According to rev-vdW-DF2, lead on the tantalum site in TaW (P4/nmm, tetragonal) (1-in-16 replacement) has a density of states within about 0.4 eV of the Fermi energy of 0.702 states/eV per atom.